At the r²SCAN level, rhombohedral Sc3ZrN [R3m] shows a mean atomic volume of 19.0 Å^3/atom.

At the r²SCAN+rVV10 level, CuBi3 [P-1] shows a mean atomic volume of 29.2 Å^3/atom.

According to r²SCAN+U, trigonal KFe3Mo2O11 [P321] has a mean atomic volume of 14.9 Å^3/atom.

At the r²SCAN+rVV10 level, monoclinic CuAuTa2Se5 [P21/m] shows a mean atomic volume of 21.2 Å^3/atom.

At the r²SCAN level, MgSc6VN8 [Fm-3m] shows a mean atomic volume of 10.9 Å^3/atom.

At the r²SCAN+rVV10 level, TlBiSe2 [Fd-3m] shows a mean atomic volume of 29.2 Å^3/atom.

According to r²SCAN, hexagonal Zr7C2 [P63/mmc] has a mean atomic volume of 19.5 Å^3/atom.

According to r²SCAN+rVV10, trigonal Ni4AlPSe4 [P3m1] has a mean atomic volume of 17.8 Å^3/atom.